First-principles data

Task: estimate the LDA result for tetragonal RbZn2Al2 (space group I4/mmm, No. 139) (same cell size and shape as KZn2Al2).
Answer: density of states within about 0.2 eV of the Fermi level 0.519 states/eV per atom

Task: estimate the PBE result for hexagonal LaZn3Si2 (space group P6/mmm, No. 191) (remark: doubtful).
Answer: density of states within about 0.2 eV of the Fermi level 0.481 states/eV per atom

Q: What does PBEsol give for tetragonal MoNbN2 (space group P4/mmm, No. 123) (same cell size and shape as HfNbN2)?
A: The density of states within about 0.2 eV of the Fermi level is 0.675 states/eV per atom, the mean Fermi velocity is 5.242 10⁵ m/s and the largest spin moment on one atom is 0.001 μB.

Task: estimate the LDA result for orthorhombic ordered Ge0.5Si0.5BiCl (space group Pmm2, No. 25) (remark: doubtful).
Answer: density of states within about 0.2 eV of the Fermi level 0.332 states/eV per atom